DFT results

Calculations on barium gadolinium niobate double perovskite in I4/m with HSEsol yield a ΔEf of -3.25 eV/atom.